compound  space group  system  method  remark  result
BiAg5Te6  C2/m  neutral Bi-on-Te antisite (Bi_Te) (site 2 of 2), supercell of 36 atoms  r2SCAN+SOC  doubtful: the cells may differ in a second way, such as a distortion that only some of them made, so their differences needn't come from the stated change  N(E) within ~0.4 eV of EF 0.467 states/eV per atom
alpha-quartz GeO2  -  (10-11) face, 6.9 Å thin film  EV93  -  ionization potential 7.19 eV
CuLaCaSe2Te  Cmcm  Mg-for-Cu substitution (Mg_Cu), 1 out of 6  r²SCAN  -  substitutional energy -0.21 eV
ordered Cu2MgSi0.5Ge0.5Se3.5S0.5  Pm  -  HSE06  -  ρ 4.652 g cm⁻³; mean nearest-neighbour distance 2.350 angstrom; unit-cell parameter a 6.769 angstrom; lattice parameter b 8.040 angstrom; c-axis length 6.799 angstrom; β angle of the conventional unit cell 107.6 deg
Ir7Ga  Fm-3m  neutral C interstitial, 32-atom cell, Ga-rich  PBEsol  doubtful  E_form 2.46 eV
LaCN2F  Cmcm  (100) face, 3.8 Å thin film  r²SCAN  -  mean nearest-neighbour distance 1.674 angstrom; distance between the top and bottom atomic planes of the slab 2.587 angstrom; min. internuclear distance 1.228 angstrom
InB3P2As2  Amm2  -  PBEsol+D3(BJ)  doubtful: it includes the strain energy of another functional's geometry  formation energy 0.20 eV per atom
Co2La2Ge2N  C2/m  (010) face, 3.9 Å thin film  vdW-DF3-opt2  doubtful: it includes the strain energy of another functional's geometry  γ_surf 1.53 J/m^2
PbLa  I41/amd  (001) face, 16.6 Å thin film  LDA  doubtful: it includes the strain energy of another functional's geometry  γ_surf 0.69 J/m^2
CuK6Si2O8  P-1  P-for-O substitution (P_O) (site 4 of 4), 1 out of 16  HSE06  -  average distance from the dopant site to its nearest neighbor 2.244 angstrom; ΔV_atom/V_atom 6.135 %
AlInBP3  Imm2  -  TASK  doubtful  effective mass of electrons 0.37 m0
AlZn2Ba  R-3m  neutral Al vacancy (V_Al), 32-atom cell, μi = μi(pure element)  PBEsol  -  E_form 0.99 eV